We ran rev-vdW-DF2 on H2 adsorbed on Si-terminated TaSi2(10-12) precovered with 5.2 Cl per nm² (1.53 nm² cell) and found that its net atoms-in-molecules (AIM) charge of the adsorbate is -0.01 e, its adsorption-induced work function change is 0.00 eV and its largest harmonic frequency of the adsorbed species is 4269 1/cm.